Computed values

HSE06 + spin-orbit coupling gives ScRhSi₂ (Pnma, No. 62) an undoped conductivity σ divided by scattering time τ at 300 K of 130 ×10¹⁸ per Ω m s, an undoped conductivity σ divided by scattering time τ at 600 K of 130 ×10¹⁸ per Ω m s and an undoped conductivity σ divided by scattering time τ at 900 K of 130 ×10¹⁸ per Ω m s.

HSE06 + spin-orbit coupling gives AgBiP₂S₆ (P1̄, No. 2) an undoped electrical conductivity over relaxation time along the best-conducting direction at 900 K of 0.00058 ×10¹⁸ per Ω m s, a σ/τ (no doping, second principal direction, T = 900 K) of 0.00031 ×10¹⁸ per Ω m s and an undoped electrical conductivity over relaxation time along the third principal axis at 900 K of 0.00027 ×10¹⁸ per Ω m s.

r2SCAN + spin-orbit coupling predicts that TmAgTe₂ (P4̄2₁m, No. 113) (remark: The undoped crystal's own electrons and holes change the coefficient by 10 μV/K or more up to 10¹⁸ per cm³ at 900 K, and the second set's often at heavier doping and lower temperature too. Those values hang on the gap, and on giving electrons and holes the same relaxation time. r2SCAN usually makes a gap too narrow. In the DFT code and without spin-orbit coupling, HSE06 gives these bands a gap of 1.40 eV) has an undoped conductivity σ divided by scattering time τ at 600 K of 0.00029 ×10¹⁸ per Ω m s and an undoped conductivity σ divided by scattering time τ at 900 K of 0.015 ×10¹⁸ per Ω m s.

r2SCAN + spin-orbit coupling gives Cu2TiTe3 (C2/m) (remark: The undoped crystal's own electrons and holes change the coefficient by 10 μV/K or more up to 10²⁰ per cm³ at 300 K, up to 10²⁰ at 600 K and up to 10²⁰ at 900 K, and the second set's often at heavier doping and lower temperature too. Those values hang on the overlap, and on giving electrons and holes the same relaxation time. r2SCAN can close a real gap. HSE06 gives these bands a gap of 0.32 eV) an undoped electrical conductivity over relaxation time along the best-conducting direction at 300 K of 5.9 ×10¹⁸ per Ω m s, an undoped electrical conductivity over relaxation time along the best-conducting direction at 600 K of 13 ×10¹⁸ per Ω m s, an undoped electrical conductivity over relaxation time along the best-conducting direction at 900 K of 20 ×10¹⁸ per Ω m s, a σ/τ (no doping, second principal direction, T = 300 K) of 1.2 ×10¹⁸ per Ω m s, a σ/τ (no doping, second principal direction, T = 600 K) of 3.8 ×10¹⁸ per Ω m s and a σ/τ (no doping, second principal direction, T = 900 K) of 6.9 ×10¹⁸ per Ω m s.

HSE06 + spin-orbit coupling gives AuTeI (P21/c) an undoped conductivity σ divided by scattering time τ at 600 K of 0.00019 ×10¹⁸ per Ω m s and an undoped conductivity σ divided by scattering time τ at 900 K of 0.012 ×10¹⁸ per Ω m s.

r2SCAN + spin-orbit coupling gives Cu₂HgGeSe₃S (Cm, No. 8) (remark: The undoped crystal's own electrons and holes change the coefficient by 10 μV/K or more up to 10¹⁹ per cm³ at 300 K, up to 10²⁰ at 600 K and up to 10²⁰ at 900 K, and the second set's often at heavier doping and lower temperature too. Those values, of which some even have their sign reversed, hang on the gap, and on giving electrons and holes the same relaxation time. r2SCAN usually makes a gap too narrow. HSE06 gives these bands a gap of 0.58 eV) an undoped electrical conductivity over relaxation time along the best-conducting direction at 300 K of 0.55 ×10¹⁸ per Ω m s, an undoped electrical conductivity over relaxation time along the best-conducting direction at 600 K of 1.7 ×10¹⁸ per Ω m s, an undoped electrical conductivity over relaxation time along the best-conducting direction at 900 K of 3.6 ×10¹⁸ per Ω m s, a σ/τ (no doping, second principal direction, T = 300 K) of 0.39 ×10¹⁸ per Ω m s, a σ/τ (no doping, second principal direction, T = 600 K) of 1.4 ×10¹⁸ per Ω m s and a σ/τ (no doping, second principal direction, T = 900 K) of 3.3 ×10¹⁸ per Ω m s.

r2SCAN + spin-orbit coupling predicts that Cd₅Te₄S (R3m, No. 160) (remark: The undoped crystal's own electrons and holes change the coefficient by 10 μV/K or more up to 10¹⁸ per cm³ at 600 K and up to 10¹⁹ at 900 K, and the second set's often at heavier doping and lower temperature too. Those values hang on the gap, and on giving electrons and holes the same relaxation time. r2SCAN usually makes a gap too narrow. HSE06 gives these bands a gap of 0.84 eV) has a relaxation-time-normalized electrical conductivity of the undoped crystal parallel to the a axis at 300 K of 7.5e-05 ×10¹⁸ per Ω m s, a relaxation-time-normalized electrical conductivity of the undoped crystal parallel to the a axis at 600 K of 0.021 ×10¹⁸ per Ω m s, a relaxation-time-normalized electrical conductivity of the undoped crystal parallel to the a axis at 900 K of 0.18 ×10¹⁸ per Ω m s, a c-axis electrical conductivity per relaxation time σ/τ of the undoped material at 300 K of 5.3e-05 ×10¹⁸ per Ω m s, a c-axis electrical conductivity per relaxation time σ/τ of the undoped material at 600 K of 0.016 ×10¹⁸ per Ω m s and a c-axis electrical conductivity per relaxation time σ/τ of the undoped material at 900 K of 0.13 ×10¹⁸ per Ω m s.

HSE06 + spin-orbit coupling gives InO (I4/mmm) a relaxation-time-normalized electrical conductivity of the undoped crystal parallel to the a axis at 900 K of 0.00014 ×10¹⁸ per Ω m s and a c-axis electrical conductivity per relaxation time σ/τ of the undoped material at 900 K of 0.00055 ×10¹⁸ per Ω m s.

r2SCAN + spin-orbit coupling predicts that PbPdF₄ (I4/mcm, No. 140) (remark: The undoped crystal's own electrons and holes change the coefficient by 10 μV/K or more up to 10¹⁹ per cm³ at 900 K, and the second set's often at heavier doping and lower temperature too. Those values, of which some even have their sign reversed, hang on the gap, and on giving electrons and holes the same relaxation time. r2SCAN usually makes a gap too narrow. HSE06 gives these bands a gap of 2.87 eV; The holes are so heavy that they may hop rather than move in bands, which the calculation assumes) has an undoped conductivity σ divided by scattering time τ at 900 K of 0.0056 ×10¹⁸ per Ω m s.

r2SCAN + spin-orbit coupling gives SrCuScS₃ (Cmcm, No. 63) (remark: The undoped crystal's own electrons and holes change the coefficient by 10 μV/K or more up to 10¹⁸ per cm³ at 900 K, and the second set's often at heavier doping and lower temperature too. Those values hang on the gap, and on giving electrons and holes the same relaxation time. r2SCAN usually makes a gap too narrow. HSE06 gives these bands a gap of 1.88 eV) an undoped conductivity σ divided by scattering time τ at 600 K of 6.5e-05 ×10¹⁸ per Ω m s and an undoped conductivity σ divided by scattering time τ at 900 K of 0.0052 ×10¹⁸ per Ω m s.

r2SCAN + spin-orbit coupling gives Ag₂HgGeTe₂S₂ (Fmm2, No. 42) (remark: The undoped crystal's own electrons and holes change the coefficient by 10 μV/K or more up to 10¹⁹ per cm³ at 300 K, up to 10²⁰ at 600 K and up to 10²⁰ at 900 K, and the second set's often at heavier doping and lower temperature too. Those values, of which some even have their sign reversed, hang on the overlap, and on giving electrons and holes the same relaxation time. r2SCAN can close a real gap. HSE06 gives these bands a gap of 0.43 eV) an undoped conductivity σ divided by scattering time τ at 300 K of 0.75 ×10¹⁸ per Ω m s, an undoped conductivity σ divided by scattering time τ at 600 K of 2.2 ×10¹⁸ per Ω m s and an undoped conductivity σ divided by scattering time τ at 900 K of 4.8 ×10¹⁸ per Ω m s.

r2SCAN + spin-orbit coupling predicts that BaHfN₂ (P4/nmm, No. 129) has an undoped conductivity σ divided by scattering time τ at 900 K of 0.00063 ×10¹⁸ per Ω m s.

HSE06 + spin-orbit coupling gives MgSb₂Te₄ (R3̄m, No. 166) an undoped conductivity σ divided by scattering time τ at 300 K of 6.3e-05 ×10¹⁸ per Ω m s, an undoped conductivity σ divided by scattering time τ at 600 K of 0.021 ×10¹⁸ per Ω m s and an undoped conductivity σ divided by scattering time τ at 900 K of 0.22 ×10¹⁸ per Ω m s.

HSE06 + spin-orbit coupling gives YIr4B4 (P42/n) a relaxation-time-normalized electrical conductivity of the undoped crystal parallel to the a axis at 300 K of 45 ×10¹⁸ per Ω m s, a relaxation-time-normalized electrical conductivity of the undoped crystal parallel to the a axis at 600 K of 45 ×10¹⁸ per Ω m s, a relaxation-time-normalized electrical conductivity of the undoped crystal parallel to the a axis at 900 K of 46 ×10¹⁸ per Ω m s, a c-axis electrical conductivity per relaxation time σ/τ of the undoped material at 300 K of 250 ×10¹⁸ per Ω m s, a c-axis electrical conductivity per relaxation time σ/τ of the undoped material at 600 K of 250 ×10¹⁸ per Ω m s and a c-axis electrical conductivity per relaxation time σ/τ of the undoped material at 900 K of 240 ×10¹⁸ per Ω m s.

r2SCAN + spin-orbit coupling gives Sr₂GeTe₂S₂ (P2₁/m, No. 11) (remark: The undoped crystal's own electrons and holes change the coefficient by 10 μV/K or more up to 10¹⁸ per cm³ at 600 K and up to 10¹⁹ at 900 K, and the second set's often at heavier doping and lower temperature too. Those values hang on the gap, and on giving electrons and holes the same relaxation time. r2SCAN usually makes a gap too narrow. HSE06 gives these bands a gap of 0.99 eV) an undoped electrical conductivity over relaxation time along the best-conducting direction at 300 K of 1.8e-05 ×10¹⁸ per Ω m s, an undoped electrical conductivity over relaxation time along the best-conducting direction at 600 K of 0.019 ×10¹⁸ per Ω m s, an undoped electrical conductivity over relaxation time along the best-conducting direction at 900 K of 0.26 ×10¹⁸ per Ω m s, a σ/τ (no doping, second principal direction, T = 300 K) of 9.5e-06 ×10¹⁸ per Ω m s, a σ/τ (no doping, second principal direction, T = 600 K) of 0.0094 ×10¹⁸ per Ω m s and a σ/τ (no doping, second principal direction, T = 900 K) of 0.12 ×10¹⁸ per Ω m s.

HSE06 + spin-orbit coupling gives VRuAs (F4̄3m, No. 216) an undoped conductivity σ divided by scattering time τ at 600 K of 0.00070 ×10¹⁸ per Ω m s and an undoped conductivity σ divided by scattering time τ at 900 K of 0.044 ×10¹⁸ per Ω m s.